Ta<sub>2</sub>B(001) grown on YAg(100) by r2SCAN+rVV10 => separation work 3.17 J m-2, shortest nearest-neighbour distance across the interface 2.39 angstrom, contact potential difference Φ(Ta<sub>2</sub>B) − Φ(YAg) 2.16 eV
CaCN<sub>2</sub>(01-12) grown on ferroelectric orthorhombic ZrO<sub>2</sub>(100) by r2SCAN+rVV10 => separation work 1.17 J m-2, shortest nearest-neighbour distance across the interface 2.23 angstrom, interfacial dipole shift -1.30 eV
P-3m1 MgBe2N2(0001) on R-3 MgTiO3(0001) by r2SCAN+rVV10 => separation work 1.46 J m-2, shortest nearest-neighbour distance across the interface 2.01 angstrom, interfacial dipole shift 2.25 eV
V<sub>3</sub>B<sub>4</sub>(001) grown on CoSi<sub>2</sub>(110) by r2SCAN+rVV10 => separation work 4.48 J m-2, shortest nearest-neighbour distance across the interface 2.35 angstrom, contact potential difference Φ(V<sub>3</sub>B<sub>4</sub>) − Φ(CoSi<sub>2</sub>) -0.886 eV
ZnTe(110) grown on Cu<sub>2</sub>ZnGeSe<sub>4</sub>(101) by r2SCAN+rVV10 => separation work 0.622 J m-2, shortest nearest-neighbour distance across the interface 2.42 angstrom, interfacial dipole shift -0.332 eV
Fm-3m Cu(111) on P-6m2 GaSe(0001) by r2SCAN+rVV10 (remark: this method failed a lab check: work of separation) => separation work 0.645 J m-2
Mg(0001) grown on RbDyS<sub>2</sub>(0001), coincidence cell 2 by r2SCAN+rVV10 (remark: this method failed a lab check: work of separation) => separation work 0.200 J m-2
LiNbO<sub>2</sub>(0001) grown on Ba<sub>2</sub>HfS<sub>4</sub>(001) by r2SCAN+rVV10 => separation work 0.854 J m-2, shortest nearest-neighbour distance across the interface 2.21 angstrom, interfacial dipole shift -1.09 eV
RbSmO<sub>2</sub>(0001) grown on CuGaS<sub>2</sub>(101), coincidence cell 2 by r2SCAN+rVV10 => separation work 0.200 J m-2, shortest nearest-neighbour distance across the interface 3.26 angstrom, interfacial dipole shift -2.22 eV
CuInS<sub>2</sub>(101) grown on ZnTe(110) by r2SCAN+rVV10 => separation work 0.592 J m-2, shortest nearest-neighbour distance across the interface 2.35 angstrom, interfacial dipole shift 0.418 eV
NbFeTe<sub>3</sub> (2L) by r2SCAN+rVV10 (remark: this method failed a lab check: work of separation) => interfacial work of separation 0.338 J m-2
YGe(111) grown on ZrSiS(001) by r2SCAN+rVV10 => separation work 1.13 J m-2, shortest nearest-neighbour distance across the interface 2.61 angstrom, contact potential difference Φ(YGe) − Φ(ZrSiS) -1.04 eV